Calculated properties

r2SCAN gives the (110) surface of Ag2CdSiTe4 (space group I-4) a non-dissociative H2 adsorption energy with the r2SCAN functional of -0.05 eV.
r2SCAN gives the (10-11) surface of InSbO2 (space group P63/mmc) a non-dissociative H2 adsorption energy with the r2SCAN functional of -0.07 eV.
r2SCAN gives the (100) surface of Y2SnSe (space group I41/amd) a non-dissociative H2 adsorption energy with the r2SCAN functional of -0.20 eV.
r2SCAN predicts that a (1 0 0)-oriented surface of yttrium aluminum nitride Y3AlN (space group Pm-3m, cubic) has a non-dissociative H2 adsorption energy with the r2SCAN functional of -0.27 eV.